Calculated properties

[r2SCAN+rVV10//rev-vdW-DF2] the reaction Ir(MeCp)* → Ir* + (MeCp)* on Ir(111) (remark: the same calculation in rev-vdW-DF2 missed its lab check; DFT didn't follow the whole path): activation barrier from the adsorbed reactant = 1.30 eV
[ωB97X-D3(BJ)] gaseous GeH2Cl2⁻, doublet, anion of: dichlorogermane: Ge-H distance (center to ligand) = 1.551 Å, Ge-Cl distance (center to ligand) = 2.408 Å, Cl-Ge-Cl angle = 161 degrees, Cl-Ge-H angle = 96 degrees, H-Ge-H angle = 108 degrees
[DFT (LDA)] wurtzite ZnO with Mg on 25% of the cation sites, with the dopants filling whole columns along c, stress-free, Zn36Mg12O48 cell (remark: not checked against measurements): electromechanical coupling kt² = 10.3 %
[HSE06 (partly with r2SCAN force constants) + T-matrix and Boltzmann transport] beta-silicon nitride (P63/m), interstitial Mg atom (Mg_i), charge state +2, free-carrier scattering neglected, defect concentration 1 × 10²⁰ cm⁻³, directionally averaged (remark: the same calculation in r2SCAN missed its lab check on dopants that give free carriers; the defect's scattering is probably a little low; this method makes the pure crystal's conductivity far too high; rough, as an atom is too loosely held to be harmonic): lattice thermal conductivity at 300 K (free paths limited by boundaries to 20 nm) = 22.0 W/(m K), lattice thermal conductivity at 300 K (free paths limited by boundaries to 100 nm) = 51.3 W/(m K), lattice thermal conductivity at 300 K (free paths limited by boundaries to 1000 nm) = 100 W/(m K)